Computed values

Pb2ZrTiO6 (P4mm) by MACE-MPA-0 (machine-learned potential) → atomic volume 15 Å^3/atom